| Formula | System | Theory | Remark | Result |
|---|---|---|---|---|
| wurtzite AlN co-doped with Mg (8.33% of cation sites) and Si (8.33% of cation sites) | (0001) film biaxially strained by +1%, one Al₄₀Mg₄Si₄N₄₈ SQS, P reversal in 48 f.u., lowest path found, path unconstrained | r2SCAN | not checked against measurements | switching barrier 80.0 meV per formula unit |
| wurtzite AlN co-doped with Zn (16.7% of cation sites) and Si (16.7% of cation sites) | (0001) film biaxially strained by +2%, one Al₃₂Zn₈Si₈N₄₈ SQS, P reversal in 48 f.u., lowest path found, path unconstrained | r2SCAN | not checked against measurements | switching barrier 86.0 meV per formula unit |
| polar orthorhombic HfO₂ (space group Pca2_1) with 12.5% of the cations replaced by Gd and 6.25% of the anions replaced by F | zero pressure, single Hf₂₈Gd₄O₆₀F₄ SQS realization, uniform (no nucleation or domain walls) switching via Pbcm with through-plane O displacement past the cations | LDA | not checked against measurements | switching barrier 151.9 meV per formula unit; energy of the reversed state relative to the start, with the dopants left in place 12.4 meV per formula unit; spontaneous polarization (half the charge switched along c) 63.5 μC/cm² |
| wurtzite AlN co-doped with Mg (8.33% of cation sites) and Sn (8.33% of cation sites) | zero external stress, single Al₄₀Mg₄Sn₄N₄₈ SQS cell, lowest-lying free (unconstrained) switching path found, 48-f.u. cell | HSE06 on r²SCAN+rVV10 geometries | not checked against measurements | switching barrier 83.4 meV per formula unit |
| polar o-ZrO₂ co-doped on the cation sublattice with La (6.25%) and Ta (6.25%) | (001) film, +2% biaxial strain, Zr₂₈La₂Ta₂O₆₄ SQS cell, homogeneous polarization switching with polar and spacer layers interchanged | r²SCAN+rVV10 | not checked against measurements; the path passes a structure below both polar states; the band's highest image may be no saddle | switching barrier 17.6 meV per formula unit |
| wurtzite Al0.75Sc0.25N with Hf on 6.25% of the cation sites and compensating vacancies on 2.08% of the cation sites | (0001) film at 0% biaxial strain, one quasi-random Al32Sc12Hf3N48 cell, lowest unconstrained path found for polarization reversal in 48 formula units | r²SCAN+rVV10 | not checked against measurements | switching barrier 57.3 meV per formula unit |
| polar orthorhombic (Pca21) Hf0.5Zr0.5O2 with Ta on 12.5% of the cation sites and N on 6.25% of the anion sites | stress-free, one quasi-random Hf14Zr14Ta4O60N4 cell, uniform polarization reversal through the tetragonal structure | r2SCAN | not checked against measurements; the tetragonal structure is distorted | switching barrier 62.3 meV per formula unit; energy of the reversed state relative to the start, with the dopants left in place -0.2 meV per formula unit; spontaneous polarization (half the charge switched along c) 52.3 μC/cm² |
| polar Pca2₁ phase of ZrO₂ with 6.25 cat.% Ga and compensating vacancies on 1.56% of O sites | ε = +2% (biaxial), (111) film, Zr₃₀Ga₂O₆₃ SQS supercell, uniform P reversal, oxygen moving across the cation planes via a Pbcm structure | LDA | not checked against measurements | switching barrier 155.5 meV per formula unit; energy of the reversed state relative to the start, with the dopants left in place 13.1 meV per formula unit; spontaneous polarization (half the charge switched along c) 79.0 μC/cm² |
| polar o-ZrO₂ co-doped on the cation sublattice with Ba (3.12%) and Nb (6.25%) | no applied stress, one quasirandom Zr₂₉Nb₂BaO₆₄ supercell, single-domain homogeneous reversal by way of the T phase (P4_2/nmc) | r²SCAN+rVV10 | not checked against measurements | switching barrier 37.8 meV per formula unit; energy of the reversed state relative to the start, with the dopants left in place -6.6 meV per formula unit; spontaneous polarization (half the charge switched along c) 53.6 μC/cm² |
| wurtzite AlN co-doped with Ga (12.5% of cation sites) and La (12.5% of cation sites) | zero external stress, single Al₃₆Ga₆La₆N₄₈ SQS cell, lowest-lying free (unconstrained) switching path found, 48-f.u. cell | r²SCAN+rVV10 | not checked against measurements | switching barrier 48.3 meV per formula unit |
| Ca-doped wurtzite ZnO with Ca on 25% of cation sites | (0001) layer under equibiaxial strain of +3%, one Zn₃₆Ca₁₂O₄₈ special quasi-random cell, domain-wall-free polarity inversion through the h-BN-like layered structure | r2SCAN | not checked against measurements | switching barrier 70.8 meV per formula unit; energy of the reversed state relative to the start, with the dopants left in place 2.3 meV per formula unit; spontaneous polarization (half the charge switched along c) 54.7 μC/cm² |
| HfO₂:Ce (Pca2₁, Ce on 12.5% of cation sites) | 0% biaxially strained (001) film, disorder represented by a single Hf₂₈Ce₄O₆₄ SQS, concerted polarization flip along the tetragonal pathway | HSE06 on r²SCAN+rVV10 geometries | not checked against measurements | switching barrier 58.7 meV per formula unit |
| polar orthorhombic (Pca21) ZrO2 with Ce on 6.25% of the cation sites | (001) film at +3% biaxial strain, one quasi-random Zr30Ce2O64 cell, uniform polarization reversal with oxygen crossing the cation planes, through Pbcm | HSE06 on r²SCAN+rVV10 geometries | not checked against measurements | switching barrier 194.8 meV per formula unit |
| polar orthorhombic (Pca21) Hf0.5Zr0.5O2 with N on 3.12% of the anion sites and compensating vacancies on 1.56% of the O sites | (001) film at 0% biaxial strain, one quasi-random Hf16Zr16O61N2 cell, lowest unconstrained path found for polarization reversal in 32 formula units | PBEsol | not checked against measurements; the path passes a structure below both polar states | switching barrier 39.1 meV per formula unit |
| polar Pca2₁ phase of HfO₂ with 6.25 cat.% Gd and compensating vacancies on 1.56% of O sites | +2% biaxially strained (001) film, disorder represented by a single Hf₃₀Gd₂O₆₃ SQS, concerted polarization flip along the tetragonal pathway | PBEsol | not checked against measurements; the tetragonal structure is distorted | switching barrier 49.6 meV per formula unit; energy of the reversed state relative to the start, with the dopants left in place 18.6 meV per formula unit; spontaneous polarization (half the charge switched along c) 42.6 μC/cm² |
| Ca-doped wurtzite ZnS with Ca on 25% of cation sites | cell relaxed to zero stress, single Zn₃₆Ca₁₂S₄₈ SQS, all units switched together via the layered hexagonal phase | PBEsol | not checked against measurements | switching barrier 190.3 meV per formula unit; energy of the reversed state relative to the start, with the dopants left in place 6.6 meV per formula unit; spontaneous polarization (half the charge switched along c) 54.5 μC/cm² |